Computed values

Within PET-OMAD, anharmonic (SCPH), static frequency at 300 K, on a structure that the potential relaxed and DFT didn't, Nb4MoGaAl2 (I4/mcm) (temperature: 300) is found to have a static frequency of the lowest-lying zone-centre optic mode at 300 K by SCPH with a machine-learning interatomic potential of 59 cm^-1. Th2Si (I4/mcm) was studied in DFT-r2SCAN, where its atomic volume equals 27.3 A^3/atom. Within r2SCAN+U, ilmenite-type manganese metastannate (R-3) is found to have a modulus of elasticity in shear of 57 GPa and an E of 152 GPa. Within HSE06 with independent particles, HfPbS3 (Cmcm) (wavelength: 589) is found to have a HSE06 absorption coefficient at 589 nm of 0 per μm and an ε∞ (HSE06-IPA) of 8.55. InMg2B2 (R-3m) was studied in r2SCAN+rVV10, where its net magnetic moment μ equals 0.00 Bohr magnetons per atom. Within DFT-HSE06, Bi3NbO7 (P-1) is found to have a net magnetic moment μ of 0.00 Bohr magnetons per atom. rock-salt ScN (Fm-3m) (temperature: 300, bands: hse06, carriers: holes, doping: 19) was studied in perturbation theory (r2SCAN), where its ε_inf specified in the AMSET settings equals 10.2. beryllium tungstate (P-43m) was studied in r2SCAN+U, where its modulus of elasticity in shear equals 76 GPa and its E equals 198 GPa.